1. TiN/Al₀.₆₇Sc₀.₃₃N/TiN stack in short circuit ((0001)-oriented wurtzite film, Ti-terminated (111) electrodes), thickness 8 cation planes, minority-cation zigzag chains, B1 TiN at the film's in-plane lattice, abrupt single-domain model, top electrode's interfacial metal atoms all swapped for Ta, P pointing down, away from the top interface: PBEsol on r2SCAN+rVV10 geometries (remark: the same calculation in HSE06 missed its lab check; the electrode is strained by up to 5.6%; an electrode reconstructed) electron barrier height for polarization directed away from the interface 0.52 eV, electron Schottky barrier height with polarization pointing toward the interface 1.44 eV, Schottky barrier for holes ΦBp (P away from the contact) 2.38 eV, hole Schottky barrier height with polarization pointing toward the interface 1.46 eV